Simulation summary

When the recoil ejection of F from the surface of rearranged form of amorphous SiO2 with OH, then modified (added HF: 0.7 per nm²) (T = 0 K, cell area A = 1.45 nm², outward recoil ⊥ surface, F bound to 1 surface Si, height −1.47 Å relative to the topmost atom) is calculated with r2SCAN+rVV10 on r2SCAN geometries (remark: not checked against measurements; a learned potential made the glass), the unrelaxed removal energy of neutral F (all atoms fixed) is 7.13 eV.
When the recoil ejection of SiCl from the surface of bare buckled-dimer Si(100)-p(2×2) + Cl (3.4 nm⁻²) (center-of-mass impulse on SiCl along the outward normal, with its Si atom 1.94 Å below the highest atom and 3 Si-Si bonds to the substrate, cell area 1.18 nm², T = 0 K) is calculated with HSE06 on r2SCAN geometries (remark: the same calculation in r2SCAN missed its lab check on differences between elements' cohesive energies), the unrelaxed removal energy of neutral SiCl (all atoms fixed) is 6.13 eV.
When the recoil ejection of C from the surface of bare WC(0001), ending in W (C bonded to 6 W atoms of the slab and 1.35 Å lower than the highest atom, initial velocity along the outward normal, 0.88 nm² supercell, T = 0 K) is calculated with r2SCAN+rVV10 on r2SCAN geometries (remark: not checked against measurements; r2SCAN probably overstates the slab's magnetism), the unrelaxed removal energy of neutral C (all atoms fixed) is 10.67 eV.
We ran r2SCAN+rVV10 on r2SCAN geometries on the recoil ejection of Ga(OH) from the surface of rearranged form of amorphous InGaZnO4 with OH (kick along the outward normal to the group Ga(OH) as a whole, which has 3 Ga-O bonds to the surface and whose Ga lies 2.48 Å below the highest atom, 1.16 nm² cell at 0 K) (remark: not checked against measurements; a learned potential made the glass) and found that its unrelaxed removal energy of neutral Ga(OH) (all atoms fixed) is 9.08 eV.